DFT results

Within WC, LiPt2Ru in P4/mmm, #123 (lattice fixed to that of RuPt2Au) is found to have an electronic density of states near the Fermi level (within about 0.2 eV) of 0.908 states/eV per atom and a mean carrier speed at the Fermi energy of 3.976 10⁵ m/s.